{"compound": "Hf4 N5", "space_group": "I4/m, no. 87", "method": "DFT-r2SCAN", "computed E_g [eV]": 0.00}
{"compound": "B1 Be1 Os2", "space_group": "P-6m2, no. 187", "method": "DFT-r2SCAN", "computed E_g [eV]": 0.00}
{"compound": "Cu1 Mo1 O6 V1", "space_group": "Cm, no. 8", "method": "DFT-HSE06", "computed E_g [eV]": 1.19}
{"compound": "PbSnI4", "space_group": "Pmc21", "method": "DFT-HSE06", "computed E_g [eV]": 2.57}
{"compound": "Ag1 Li2 Sb1", "space_group": "Fm-3m, no. 225", "method": "DFT-HSE06", "computed E_g [eV]": 0.00}
{"compound": "LiPbSCl", "space_group": "P4/mmm", "method": "DFT-r2SCAN", "computed E_g [eV]": 0.92}
{"compound": "B2 Ca3 Pd7", "space_group": "R-3m, no. 166", "method": "DFT-r2SCAN", "computed E_g [eV]": 0.00}
{"compound": "Al1 Cu1 S1 Se1", "space_group": "I2₁2₁2₁, no. 24", "method": "DFT-HSE06", "computed E_g [eV]": 2.63}
{"compound": "Cu3 I2 Lu1 Se2", "space_group": "R3m, no. 160", "method": "DFT-HSE06", "computed E_g [eV]": 1.83}
{"compound": "chalcopyrite CuGaTe₂", "space_group": "I-42d, no. 122", "method": "DFT-HSE06", "computed E_g [eV]": 1.32, "experiment": "band gap = 1.18 eV (chalcopyrite)"}
{"compound": "zinc-blende MgSe", "space_group": "F-43m, no. 216", "method": "DFT-HSE06", "computed E_g [eV]": 3.62, "experiment": "band gap = 4.05 eV (zinc blende, 300 K)"}
{"compound": "Br3 Cl3 Hg2 Pb1", "space_group": "R3, no. 146", "method": "DD-r2SCANH with spin-orbit coupling", "computed E_g [eV]": 2.72}